With rev-vdW-DF2, we obtain for the reaction Mo(C6H6)2* → Mo(cyclo[CCHCHCHCHCH])(C6H6)* + H* on Si-terminated tetragonal MoSi2(112) precovered with 19.4 Mo per nm² (1.65 nm² cell) (remark: the barrier may be far too high, as the path may not begin at the reactant's lowest pose; the surface itself rearranges) a C-H distance in the transition state (breaking bond) of 1.51 Å, a magnitude of the transition state's imaginary frequency (rigid slab) of 1031 cm-1, a net Bader charge on the adsorbate in the transition state of -2.10 e and a zero-point correction to the forward barrier of -0.18 eV.
Calculations on Sb diffusion along the Σ5 (210)[001] symmetric tilt grain boundary in fcc Rh with DFT (r2SCAN) (remark: this method missed its lab check) yield an energy of the substitutional Sb above the most stable state of Sb there of 0.00 eV, an energy of the pair of substitutional Sb and a vacancy on Rh sites above the most stable state of Sb there of 0.50 eV and an energy of the Sb interstitial or interstitialcy above the most stable state of Sb there of 1.14 eV.
With r2SCAN + T-matrix, we obtain for Fe on Al's site in wurtzite AlN [P63mc] (charge +2, 3 unpaired electrons) (remark: not checked against measurements; the defect's scattering is probably a little low; a charged defect's resonance can depend on the cell's size; leaves out scattering by the defect's spin or reorientation; rough, as its electronic state depends on the k-points; the force constants are rough) a lowest resonant phonon-scattering frequency (sharp or broad, from the scattering phase shifts) of 6.2 THz.
Calculations on a surface O atom (bonded to Zn, and to Si of the adsorbate; accepting an H bond from O; 0.6 Å above the adsorbate-free surface's top heavy atom) beside reacted SiH2Cl2 (split into ClH2Si (on O) and Cl (on Zn)) on hydroxylated wurtzite ZnO(0001) surface with 5.6 OH per nm² in bridge sites (coverage 0.92 per nm²) with r2SCAN on r2SCAN+rVV10 geometries (remark: the slab has an unscreened polarization field; other products may be lower) yield a Bader charge of O (ground state) of -1.50 e and a Bader charge of O (with the core hole, counting its charge) of -0.87 e.
With hybrid DFT (HSE06), we obtain for Ca on Ga's site next to Si on Ga's site in beta-Ga2O3 [C2/m] (charge +1, spin 1/2, on the Ga site with 4 O at a mean 1.84 Å and the Ga site with 6 O at a mean 2.00 Å, about C1 symmetry, nucleus: O with 3 Ga at 1.86 to 1.97 Å, 2.71 Å from the atom with the most spin) a principal ¹⁷O hyperfine value (smallest in size) of -1.68 MHz, a principal ¹⁷O hyperfine value (middle in size) of -2.06 MHz, a principal ¹⁷O hyperfine value (largest in size) of -29.0 MHz and a core-polarization part of the isotropic ¹⁷O hyperfine coupling of 7.29 MHz.
Calculations on the Hf_{Zr}–La_{Zr} center in monoclinic zirconia (charge 0, spin 1/2, about C1 symmetry, nucleus: Zr with 7 O at 2.01 to 2.35 Å, 2.12 Å from the atom with the most spin) with DD-PBE0 on HSE06 geometries (remark: a lower, rearranged state exists; the isotropic part lacks core polarization) yield an axial ⁹¹Zr hyperfine coupling b (A∥ = a + 2b) of -0.98 MHz.
Calculations on one impact of a neutral 50 eV Ar atom on rearranged form of amorphous Si3N4 with F and NH (incident at 55° from the normal, on a line that passes 0.90 Å from H 0.7 Å above the top and 0.89 Å from N at the top, slab at 0 K) with PBEsol on r2SCAN geometries (remark: not checked against measurements; one trajectory, not a mean; a learned potential made the glass) yield a lasting energy change (of the relaxed slab and whatever left it, at rest, over the untouched slab and the free projectile) of 6.86 eV.
Calculations on one additional F atom incorporated in an amorphous TaC matrix (in one cell, at the highest saddle of the easiest endless path, with nearby atoms Ta 2.13, Ta 2.16, C 2.27, Ta 2.27, C 2.32, Ta 2.34, Ta 2.67 Å away, without zero-point energy) with RPBE on rescaled r2SCAN geometries (remark: not checked against measurements; for H in metallic glasses such barriers are mostly above the measured ones; a learned potential made the glass) yield an activation energy of permeation (per atom, from F2 gas) of -0.31 eV.
Calculations on interstitial hydrogen near the interface between SiO2 and Si(110) (4.4 Å into the amorphous SiO2 from interface 1, bonded to 1 O at charge +1, bonded to 1 Si at charge -1, Fermi level at the VBM of Si, against H2 molecules) with hybrid DFT (HSE06) (remark: one site in one model; not checked against measurements) yield a formation energy (charge 0) of 2.32 eV.
With DFT (PBEsol), we obtain for the band of the C-C stretch of CH3 bonded to C (mixed with the N-C stretch of CH2 bonded to C and N; the lower in wavenumber of 2 such; one mode per cell) at the reacting site before the step (O)2Hf(NEtMe)2* + H2O → (O)2Hf(NEtMe)(OH)* + HNEtMe (earlier: Hf(NEtMe)4 binds at O-H and loses NEtMe as HNEtMe, then the grafted group loses NEtMe as HNEtMe to another O-H) on a-SiO2 surface at a coverage of 4.1 OH/nm² (1.5 nm² cell) (remark: not checked against measurements; one small patch, and a learned potential made the glass) an infrared intensity (per cell, field normal to the surface) of 0.8 km/mol.
Calculations on one triplet O2 molecule in Si52N56H16 supercell representing Si-rich amorphous SiN:H with 13 at% H (at one cell's lowest site, centred 2.16 Å from the nearest atom of the undisturbed glass, closest contact O to H 2.08 Å, at rest) with r2SCAN+rVV10 (remark: the glass is a bond-switching model; the search can miss sites where the gas takes an electron or reacts) yield a harmonic wavenumber of the guest with the glass held still (highest mode) of 1540 cm-1, a harmonic wavenumber of the guest with the glass held still (2nd highest mode) of 180 cm-1, a harmonic wavenumber of the guest with the glass held still (3rd highest mode) of 150 cm-1, a harmonic wavenumber of the guest with the glass held still (4th highest mode) of 140 cm-1, a harmonic wavenumber of the guest with the glass held still (5th highest mode) of 120 cm-1 and a harmonic wavenumber of the guest with the glass held still (6th highest mode) of 80 cm-1.
Calculations on a Zn atom (neighbours O at 1.88 and 1.98 Å; H at 1.53 Å; nearest metal Zn at 3.15 Å; 1.53 Å from the defect) at an O vacancy with one H 2.4 Å away (charge -1; as H on metal; the missing O was bonded to 1 Ga and 3 Zn; the metals nearest to the vacant site are Zn at 1.6 Å, Ga at 1.8 Å, Zn at 2.0 Å, Zn at 2.5 Å and Zn at 3.5 Å) in amorphous Ga-Zn oxide (Ga:Zn = 1:2) with DFT (r2SCAN) (remark: such values missed their lab check; a learned potential made the glass; metals trap two of the electrons, and in HSE06 such forms are almost never as stable as charge +1) yield a quadrupole coupling C_Q of ⁶⁷Zn of 56.0 MHz and a field-gradient asymmetry η of 0.66.
Calculations on an In atom (with a share of the trapped electrons; neighbours O at 2.09, 2.11, 2.17, 2.29 and 2.49 Å; nearest metal In at 2.72 Å; 2.26 Å from the defect) at an O vacancy holding one H (charge -1; as H on metal; the missing O was bonded to 2 In and 2 Zn; nearest metals In at 1.4 Å, In at 2.3 Å, Zn at 2.4 Å, Zn at 3.1 Å and Zn at 3.1 Å) in a-InGaZnO (In:Ga:Zn = 2:1:3) with LAK ΔSCF on r2SCAN geometries (remark: not checked against measurements; a learned potential made the glass; it may ionize in a larger cell; metals trap two of the electrons, and in HSE06 such forms are almost never as stable as charge +1; without the cell's charged background, about 0.2 eV higher per unit of positive charge) yield a core-level In 3d binding-energy shift (relative to its element's mean in the defect-free film) of -0.81 eV.
Calculations on the aqueous cleavage of the Si-H bond of Si(SiH3)2F-H (a cluster model of silicon) by NH2O⁻ (3 further explicit waters, etchant at 1 mol/L, associative path) with PBE0-D3(BJ)/SMD//B3LYP-D4 (remark: this method missed its lab check; the change with temperature is unreliable) yield a log10 of the Eyring rate per bond in s⁻¹ (80 °C, 1 mol/L of etchant) of 2.8.
Calculations on the reaction Cl(g) + H* → HCl(g) (abstraction by a radical) at a surface Si atom on hydrogen-covered (0001) surface of 4H-SiC (0.98 nm² cell) with r2SCAN+rVV10 (remark: its k-points omit Γ, so the gap may be too wide) yield a highest occupied level of the slab (before the step, relative to vacuum) of -6.17 eV, a lowest unoccupied level of the slab (before the step, relative to vacuum) of -3.02 eV, a highest occupied level of the slab (after the step, with any gaseous product gone, relative to vacuum) of -5.33 eV and a lowest unoccupied level of the slab (after the step, with any gaseous product gone, relative to vacuum) of -3.58 eV.
Calculations on the band of the Al-O stretch of OH bonded to two Al (3 modes per cell) at the reacting site after the step O-H* + HfCl4 → O-HfCl3* + HCl on hydroxylated α-Al2O3(0001), with 15.3 bridging OH per nm² (1.4 nm² cell) with DFT (PBEsol) (remark: the product may have lower forms) yield a mean length of the stretching bonds of 1.810 Å.